Simulation summary

## Zr2Zn3 (P4/mbm), (100) surface plane, 12.9 Å slab
LDA results
remark: doubtful: it includes the strain energy of another functional's geometry
E_surf: 2.0 J m⁻²

## half-Heusler ZrPdGe (F-43m), (110) surface, 8.6 Å film
PBEsol results
E_surf: 2.1 J m⁻²